gaseous Si(allyl)(OMe)3⁺, doublet, cation of: (allyl)trimethoxysilane by ωB97X-D3(BJ) -> smallest O-Si-allyl angle 79 degrees, largest O-Si-allyl angle 132 degrees
WSSe bilayer undergoing AbA BcB → AbA CaC interlayer sliding, layers Se-W-S (lower) and S-W-Se (upper) counted from the bottom, out-of-plane pressure of 8 GPa, stacking labeled bottom to top, anions in uppercase by r2SCAN+rVV10 (remark: not checked against measurements) -> peak interlayer shear stress 1681 MPa, 2D elastic constant C11 of one layer 145.4 N/m, 2D elastic constant C12 of one layer 30.0 N/m
tetragonal SrTiO3 (space group I4/mcm), Re_Ti center, charge +1, spin 1, about C1 symmetry, nucleus: Re with 6 O at 1.91 to 2.00 Å, part of the defect and with the most spin by r2SCAN on HSE06 geometries (remark: transition-metal guests' couplings missed their lab check; some of the distortion may be the host's own; the orbital term is left out, and may be large) -> axial ¹⁸⁷Re hyperfine coupling b (A∥ = a + 2b) 94.0 MHz
the aqueous cleavage of the Al-As bond of AlCl2(H2O)-AsH2 (a cluster model of AlAs) by H3PO4, 3 further explicit waters, etchant at 1 mol/L, a path on which the metal first binds the new group by LC-ωPBE-D3(BJ)/SMD//B3LYP-D4 (remark: this method missed its lab check; the metal has fewer neighbors than in many solids, so may react far more easily than its film; the metal may hold too few waters; ωB97M-V's barriers on metals are below measured ones) -> Gibbs energy barrier at 25 °C (largest rise from the reactants or any minimum reached first) 49.6 kJ/mol, log10 of the Eyring rate per bond in s⁻¹ (25 °C, 1 mol/L of etchant) 4.1
α-Al2O3 (space group R-3c), H_i–Zr_Al complex, charge -2, spin 1, about C3 symmetry, nucleus: Zr with 1 H at 1.78 Å and 6 O at 2.15 to 2.26 Å, part of the defect and with the most spin by DD-PBE0 on HSE06 geometries -> net spin on the atom (in its Voronoi cell) 1.222 electrons
intermediate in the aqueous cleavage of the Si-O bond of Si(OH)3-OSi(CH3)3 (a cluster model of a silylated oxide or low-k film) by OH⁻, 3 further explicit waters, etchant at 1 mol/L, associative path; at this point: adduct by B3LYP-D4/C-PCM -> Si-O distance (bond to the leaving group) 1.684 Å
clean Co(0001) surface, surface Co atom (bonded to 9 Co, and to P of the adsorbate; 0.1 Å above the adsorbate-free surface's top heavy atom) beside intact adsorbed PH3, θ = 1.19 nm⁻² by RPBE ΔSCF on r2SCAN+rVV10 geometries (remark: its lab check passed, but had no case like this; at best metastable, as a reacted form is lower; about the mean of a spin-split line) -> core-level Co 2p3/2 binding-energy shift (relative to the substrate's own line) -0.02 eV
aqueous complex formation ([Sn(NH3)(H2O)4]^2+ + NH3 = [Sn(NH3)2(H2O)2]^2+ + 2 H2O) by PBE0-D3(BJ)/SMD//B3LYP-D4 with no outer waters (remark: the same calculation in ωB97M-V/SMD missed its lab check; the method's mean absolute error on like measurements is 10.0 log units) -> log10 of the binding constant at 25 °C 7.3
ZnSe, Li_Zn–In_Zn complex, charge 0, atom: Se with 2 Zn at 2.45 Å, 1 Li at 2.49 Å and 1 In at 2.55 Å, 2.5 Å from the defect by PBEsol ΔSCF on r2SCAN geometries (remark: such values missed their lab check, which had only other elements) -> core-level Se 3d binding-energy shift (relative to the perfect crystal) -0.04 eV
hydrogen interstitial (H_i) in a-In-Sn-Zn-O with In:Sn:Zn = 3:1:2, 145-atom model no. 3 by DD-PBE0 (remark: a learned potential made the glass; not checked against measurements) -> transition level below conduction band (+1/-1, between each charge's most stable site, counting only the hydride at -1) -0.96 eV, transition level below conduction band (+1/-1, between each charge's most stable site) -0.48 eV
rhombohedral Bi2Se3 (space group R-3m), Sr on Bi's site, with the pure elements as reservoirs by rev-vdW-DF2 with HSE06 band edges (remark: not checked against measurements) -> formation energy with Fermi level in mid gap -2.77 eV, most stable charge with Fermi level in mid gap -1 e
amorphous gallium-zinc oxide (1:5 Ga:Zn), Zn atom (bonded to 4 O; 2.68 Å from the defect) at interstitial H (charge -1; as a hydroxyl; nearest metals Zn at 2.4 Å, Ga at 2.4 Å, Zn at 2.5 Å, Zn at 2.7 Å and Zn at 2.7 Å) by HSE06 on r2SCAN geometries (remark: such values missed their lab check; a learned potential made the glass; metals trap two of the electrons, and in HSE06 such forms are almost never as stable as charge +1; includes a lasting rearrangement of the glass) -> quadrupole coupling C_Q of ⁶⁷Zn 43.6 MHz